Computed values

Within r2SCAN ΔSCF on HSE06 geometries, an O atom (bonded to 1 Zn at 1.97 Å and 3 Hf at 2.00 to 2.58 Å; 3.6 Å from the defect's centre; 1.6 Å into the amorphous HfO2 from the interface) at an O vacancy (charge +2; 1.1 Å into the amorphous HfO2 from the interface) in a stack of a-HfO2 on a-InGa3Zn2O8 (remark: atoms' shifts narrowly missed their lab check; one small model of the interface; includes a wider rearrangement of the stack) is found to have an O 1s chemical shift from the average binding energy in the bulk-like region of the amorphous HfO2 in the absence of the defect of 0.60 eV.
interstitially incorporated Ir in amorphous TiO2 (total charge +3, sample mean over the set of cells) was studied in PBEsol on r2SCAN geometries (remark: not checked against measurements; a learned potential made the glass), where its energy barrier to migrate 10 Å from the most stable site equals 3.03 eV.
Within B3LYP-D4/C-PCM, the transition state in the aqueous oxidation of the Si-Ge bond of SiH2-Ge on an edge of a ten-atom cage cut from silicon and capped with H, as on a (100) face, with Si elsewhere (a cluster model of SiGe) by peracetic acid (3 further explicit waters, etchant at 1 mol/L, one-step oxidation; at this point: Ge-O forms, Si-O forms, Si-Ge breaks, O-O breaks and H transfer) (remark: a structure keeps a stray imaginary mode) is found to have an interatomic distance r(Si-Ge) for the bond to the departing group of 2.521 Å, an imaginary frequency magnitude of 490 cm-1, a silicon–oxygen separation along the forming bond of 1.822 Å and an attack angle relative to the bond to the leaving group of 71 degrees.
As on Si's site next to P on Si's site in 4H-SiC in P63mc (4H polytype, charge 0, Cs symmetry) was studied in HSE06 at r2SCAN's lattice (remark: the structure may be metastable in r2SCAN), where its d_min(P–C) at the defect equals 1.673 Å.
The complex formed by a substitutional carbon impurity at the aluminum site and a substitutional lanthanum impurity at the aluminum site (CAl–LaAl) in corundum (Al2O3) (charge +2, spin 1/2, about C1 symmetry, nucleus: O with 3 Al at 1.79 to 1.98 Å, 2.08 Å from the atom with the most spin) was studied in HSE06 hybrid DFT, where its ¹⁷O HFC principal value Aii (lowest in magnitude) equals -28.8 MHz, its principal component of A(¹⁷O) with the second-largest magnitude equals -29.1 MHz, its ¹⁷O HFC principal value Aii (greatest in magnitude) equals -210 MHz and its core contribution to the ¹⁷O Fermi contact term equals 49.7 MHz.
Within LAK with a full core hole on r2SCAN geometries, an O atom (neighbours Zn at 1.97 Å (which has 4 O), In at 2.09 Å (4 O), In at 2.16 Å (6 O), Zn at 2.23 Å (4 O); 2.84 Å from the defect) at an O vacancy (charge 0; the missing O was bonded to 3 In; nearest metals In at 2.0 Å, In at 2.3 Å, In at 2.6 Å, Zn at 3.2 Å and Zn at 3.3 Å) in amorphous In-Zn oxide (In:Zn = 1:1) (1 eV broadening, energy scale calibrated to ZnO's measured peak) (remark: not checked against measurements; a learned potential made the glass; it may ionize in a larger cell) is found to have an O K-edge absorption cross section at the 1st of 4 peaks of 0.98 Mb, an O K-edge XAS peak cross-section (peak 2 of 4) of 0.55 Mb, a maximum cross-section of the 3rd of 4 peaks in the O K-edge absorption spectrum of 0.47 Mb and an O K-edge NEXAFS peak height (absolute cross section, 4th of 4 peaks) of 0.39 Mb.
An O atom (bonded to 3 Ga at 1.86 to 2.02 Å) (the lower in coupling of 2 such) in Ga2O3 (amorphous) (defect-free, melt-quenched sample 6) was studied in LAK on r2SCAN geometries (remark: such values missed their lab check; a learned potential made the glass), where its ¹⁷O NMR quadrupolar coupling parameter C_Q equals 4.87 MHz.
Al on In's site next to Mo on In's site in bixbyite In2O3 in Ia-3 (charge +1, spin 1, on the In site with 6 O at a mean 2.18 Å and the In site with 6 O at a mean 2.19 Å, about C1 symmetry, nucleus: Al with 6 O at 1.94 to 2.15 Å, part of the defect, 3.3 Å from the atom with the most spin) was studied in DD-PBE0 on HSE06 geometries, where its ²⁷Al CQ equals 4.92 MHz and its site spin magnetisation (Voronoi-cell integration) equals 0.006 electrons.
An O atom (bonded to 2 In and 2 Zn; 3.89 Å from the defect) at interstitial H (charge +1; as a hydroxyl; nearest metals Zn at 2.3 Å, Zn at 2.4 Å, Zn at 2.5 Å, Zn at 2.6 Å and Zn at 3.1 Å) in amorphous In-Zn mixed oxide with a molar In-to-Zn ratio of 1:5 was studied in r2SCAN meta-GGA (remark: such values missed their lab check; a learned potential made the glass), where its ¹⁷O NMR quadrupolar coupling parameter C_Q equals 2.31 MHz and its electric-field-gradient (EFG) asymmetry η equals 0.05.
Within r2SCAN+rVV10, a B atom (in B2H6; bonded to 4 H) of reacted B2H6 (rearranged) on hydroxylated monoclinic HfO2(001), with 7.6 bridging OH per nm² (coverage 0.95 per nm²) (remark: other products may be lower) is found to have a shortest B-H bond distance of 1.20 Å, a B-H bond length (max) of 1.29 Å and a vertical distance above the highest heavy atom of the adsorbate-free surface of 1.8 Å.
Within r2SCAN+rVV10 on rev-vdW-DF2 geometries, an ordered monolayer of the amine C6H7N (R-NH2 → RNH2*, R = phenyl) on bare tetragonal SrTiO3(001), SrO-ended (4.95 molecules per nm², 3 per cell) (remark: not checked against measurements; protons moved, so the layer isn't quite the equation's product) is found to have a monolayer formation energy per molecule from the uncoated substrate and the vapor (negative values favorable) of -1.12 eV.
Cl at the coincidence interface of Ru(0001) with bcc Ta(110) (one solute atom per 0.76 nm², matched at 6:5 surface cells, rotated by 19.5°, Ta strained by 0.2% and -1.8%) was studied in DFT (PBEsol) (remark: not checked against measurements; an idealized interface, with no sites tried inside the Ta), where its impurity segregation energy from substitutional solution in bulk ruthenium, energetically most favourable site (negative if bound) equals -1.56 eV.
An F atom (bonded to 2 Ga of the surface) of reacted NF3 (split into N2 (with N from the slab, on Ga) and 3 × F (on Ga)) on clean (10-10) surface of GaN (adsorbate coverage of 1.01 per nm²) was studied in HSE06 ΔSCF on r2SCAN+rVV10 geometries (remark: not checked against measurements; other products may be lower), where its F 1s binding energy minus that of F bonded to N in gaseous NF3 equals -4.45 eV.
Within r2SCAN on r2SCAN+rVV10 geometries, a C atom (bonded to 3 H and C; one of 6 alike) of intact adsorbed SiH2(NHtBu)2 on clean (100) surface of MgO (adsorbate coverage of 0.71 per nm²) is found to have a ground-state QTAIM charge of C of 0.05 e, a Bader charge on core-ionised C, counting the hole's positive charge of -1.08 e, an increase in the adsorbate's Bader electron population with the core hole (an overestimate of the charge transfer) of 0.10 and a spread of the C 1s initial-state shifts across like atoms (highest minus lowest) of 0.18 eV.
a bilayer of MoSSe (Se-Mo-S from the bottom) on MoSSe (S-Mo-Se from the bottom) sliding from AbA BcB to AbA CaC stacking (under a vertical pressure of 8 GPa, sites lettered from the bottom, anions in capitals) was studied in rev-vdW-DF2 (remark: not checked against measurements), where its lattice parameter fixed to that of the isolated monolayer equals 3.228 Å, its change in electrostatic potential difference across the slab (vacuum above minus vacuum below) equals 212.1 mV, its 2D switchable OOP polarization (half the absolute change in dipole moment per area) equals 0.939 pC/m, its C11 (2D, monolayer) equals 126.2 N/m and its C12 (2D, monolayer) equals 28.2 N/m.
The etch step (*O)3Si(CH3) + HF(g) + HF(g) → (*O)2SiF(CH3) + *OH + HF(g) (HF breaking the Si-O back bond, with a second HF as the proton's relay) on low-cristobalite SiO2(101) with 4.9 Si–CH3 per square nanometre (1.63 nm² surface cell) was studied in HSE06-D3(BJ)//r2SCAN+rVV10 (remark: r2SCAN+rVV10 missed its lab check on barriers; a higher saddle may lie on the way; the saddle covers only a later part of the step; the saddle covers only part of the step), where its energy barrier for the back reaction from the adsorbed product complex equals 0.10 eV.
The reaction OH* + H2S → SH* + H2O (surface group's replacement) on hydroxylated hexagonal La2O3(0001) at a coverage of 10.0 OH per nm² (1.20 nm² surface cell) was studied in ωB97M-V//r2SCAN+rVV10 (remark: not checked against measurements; the product isn't quite the equation's), where its energy of the separated products relative to the separated reactants equals -0.32 eV, its E(adsorbed products) − E(separated reactants), before desorption equals -0.57 eV and its energy cost of desorbing the gaseous product from the surface equals 0.24 eV.
Within rev-vdW-DF2 + harmonic transition-state theory, outward diffusion of H at the TiN(100) surface (the least strongly bound of 9.8 H/nm² adsorbed atoms (7 per cell), the others staying on the surface, from its preferred site 2.15 to 4.3 Å below the surface up to its preferred site in the top 2.15 Å, without quantum tunnelling) (remark: not checked against measurements) is found to have a common logarithm of the first-order rate constant (s⁻¹) at 200 °C of 9.4, a common logarithm of the first-order rate constant (s⁻¹) at 300 °C of 10.1 and a common logarithm of the first-order rate constant (s⁻¹) at 400 °C of 10.6.
A substitutional ruthenium impurity at the nickel site (RuNi) in Ni3Si in Pm-3m was studied in r2SCAN meta-GGA, where its Bader charge on Ru equals -0.51 e, its Ru site moment, m(Ru) equals 0.1 Bohr magnetons, its Ω_rel equals 5.0 Å3, its nearest Ru–Si separation equals 2.47 Å and its nearest Ru–Ni separation equals 2.51 Å.
interstitial C near the nitrided SiO2/4H-SiC(11-20) interface (depth 0.9 Å on the 4H-SiC side of interface 2, 1-C/2-Si bonded at q = +2, 4-fold Si bonded at q = -2) was studied in TASK (remark: one site in one model; the defect moves or rebonds away from this site; not converged with the cell's size; the same calculation in HSE06 missed its lab check), where its thermodynamic charge-state transition energy (0/-2) measured from the valence band top of 4H-SiC equals 1.89 eV.
Within HSE06 hybrid DFT, the complex formed by a substitutional nitrogen impurity at the oxygen site and a substitutional nitrogen impurity at the oxygen site (NO–NO) in HfSiO4 in I4_1/amd (charge +1, spin 1/2, about C1 symmetry, nucleus: Si with 3 O at 1.62 Å and 1 N at 1.76 Å, 2.56 Å from the atom with the most spin) (remark: a lower, rearranged state exists; the isotropic part lacks core polarization) is found to have a Si-29 contact hyperfine constant of -62.3 MHz and an anisotropic ²⁹Si hyperfine constant b (A∥ = a + 2b) of -6.65 MHz.
Within r2SCAN meta-GGA, diffusion of the pair of substitutional Cu and a vacancy on Al sites along the Σ5 (310)[001] symmetric tilt grain boundary in L12 Al3Sc (remark: not checked against measurements) is found to have an energy barrier to migration along [001] of 1.30 eV, an energy barrier to migration along [1-30] of 2.36 eV, a migration barrier along the easiest direction, referenced to bulk of 0.15 eV and a migration barrier in the easiest direction minus the bulk's, plus the segregation energy of -1.62 eV.
Within rev-vdW-DF2, the Al(C2H5)2* fragmentation step giving Al(C2H5)* + C2H5* on a RuAl(110) slab with an Al/Ru mixed termination is found to have an Al-C bond length in the transition state (breaking bond) of 2.37 Å, an imaginary frequency of the transition state (magnitude, rigid slab) of 41 cm-1, a transition-state net Bader charge of the adsorbate of 0.74 e and a ZPVE correction to the forward barrier height of -0.01 eV.
The reaction Ga (second layer) + Si (top layer) → Ga (top layer) + Si (second layer) (direct exchange between the top two layers; the two bonded atoms swap places directly, with no adatom or vacancy to help) on clean Si(001)-2×1, strained by −3.0% in its plane (2.22 nm² cell) was studied in RPBE//r2SCAN+rVV10 (remark: not checked against measurements; the reference surface relaxed to a lower form), where its energy change of the reaction equals -0.72 eV and its reaction energy into the product at the optimal site identified equals -0.57 eV.
Within DFT (PBEsol), the [010]-oriented step edge on the (100) face of W in Im-3m (W atom coordinated by 11 atoms within 3.28 Å, non-reconstructed (901) vicinal with single-height steps separating terraces of width 14.2 Å) is found to have an outward displacement from the bulk position normal to the vicinal surface of 0.02 Å, an average change from bulk in the lengths of bonds to neighboring atoms of -0.9 % and a centre of gravity of the occupied d states referenced to the Fermi energy of -2.55 eV.
The complex formed by a substitutional germanium impurity at the silicon site and antisite silicon on the nitrogen sublattice (GeSi–SiN) in β-Si3N4 (charge +2, spin 1/2, on the N site with 3 Si at a mean 1.74 Å, about Cs symmetry, nucleus: N with 3 Si at 1.74 to 1.75 Å, 2.74 Å from the atom with the most spin, mean of 2 alike) was studied in r2SCAN on HSE06 geometries (remark: in a test radical the isotropic part was over 25% off the all-electron value), where its a_iso(¹⁴N) equals 15.4 MHz and its ¹⁴N dipolar HFCC A_dip (A∥ = A_iso + 2A_dip) equals 4.14 MHz.
An O atom (bonded to 1 Ga and 2 Zn; to 1 Ga and 3 Zn without the defect; 2.89 Å from the defect) at an O vacancy (charge +2; the missing O was bonded to 1 Ga and 3 Zn; nearest metals Zn at 2.2 Å, Ga at 2.3 Å, Zn at 2.5 Å, Zn at 2.6 Å and Ga at 3.1 Å) in amorphous In-Ga-Zn-O (In:Ga:Zn = 1:3:6) was studied in r2SCAN meta-GGA (remark: such values missed their lab check; a learned potential made the glass; includes a lasting rearrangement of the glass), where its ¹⁷O NMR quadrupolar coupling parameter C_Q equals 3.90 MHz and its electric-field-gradient (EFG) asymmetry η equals 0.42.
The complex formed by a substitutional carbon impurity at the oxygen site and a substitutional magnesium impurity at the hafnium site (CO–MgHf) in HfZrO4 in Pc (polar orthorhombic phase, Hf and Zr in alternate (001) planes, charge +1, spin 1/2, on the O site with 2 Hf and 1 Zr at a mean 2.11 Å, about C1 symmetry, nucleus: O with 1 Mg at 2.03 Å, 2 Zr at 2.15 to 2.17 Å and 1 Hf at 2.22 Å, 3.22 Å from the atom with the most spin) was studied in HSE06 hybrid DFT (remark: this charge is never the stable one), where its ¹⁷O HFC principal value Aii (lowest in magnitude) equals -6.23 MHz, its principal component of A(¹⁷O) with the second-largest magnitude equals -6.25 MHz, its ¹⁷O HFC principal value Aii (greatest in magnitude) equals -12.5 MHz and its core contribution to the ¹⁷O Fermi contact term equals 1.44 MHz.
The reaction O-SiMe2(NMe2)* + H2O → O-SiMe2(OH)* + HNMe2 (co-reactant's ligand exchange; following O-H* + SiMe2(NMe2)2 → O-SiMe2(NMe2)* + HNMe2; the grafted Si is bonded to one O of the surface) on OH-covered a-InGaZnO4 with 6.9 OH sites per nm² (1.16 nm² supercell) was studied in transition-state theory on HSE06-D3(BJ)//r2SCAN+rVV10 (remark: r2SCAN+rVV10 missed its lab check on barriers; a higher saddle may lie on the way; one patch of a glass that a learned potential made), where its common logarithm of the barrier-crossing rate constant in s⁻¹, starting from an intermediate, T = 300 °C equals 3.6 and its common logarithm of the barrier-crossing rate constant in s⁻¹, starting from an intermediate, T = 400 °C equals 4.9.
N on O's site next to Sr on Zr's site in monoclinic ZrO2 in P21/c (charge -1, on the O site with 3 Zr at 2.05 to 2.16 Å) was studied in r2SCAN meta-GGA (remark: such values missed their lab check, which had only other elements), where its initial-state chemical shift of the zirconium 3d binding energy for one atom 2.4 Å from the centre of the defect, referenced to the perfect lattice equals -0.58 eV, its initial-state chemical shift of the zirconium 3d binding energy for one atom 2.6 Å from the centre of the defect, referenced to the perfect lattice equals -0.36 eV, its initial-state chemical shift of the zirconium 3d binding energy for one atom 3.5 Å from the centre of the defect, referenced to the perfect lattice equals -0.06 eV and its initial-state chemical shift of the zirconium 3d binding energy for one atom 3.8 Å from the centre of the defect, referenced to the perfect lattice equals -0.47 eV.
Within DD-PBE0 on HSE06 geometries, the complex formed by a substitutional nitrogen impurity at the oxygen site and a hydrogen interstitial defect (N_O–H_i) in cubic Y2O3 in Ia-3 (defect charge -1, electron spin 1/2, point symmetry ~C1) (remark: this charge is never the stable one) is found to have a spin population summed over all H atoms of 0.00 electrons, a spin population summed over all N atoms of 0.01 electrons, a spin population summed over all O atoms of 0.38 electrons and a spin population summed over all Y atoms of 0.61 electrons.
atomic H adsorbed on Si-terminated IrSi(011) (axes b < a < c) precovered with 10.2 P per nm² (1.57 nm² cell) was studied in rev-vdW-DF2 (remark: the surface itself rearranges), where its minimum adsorbate–surface H–P distance equals 1.44 Å.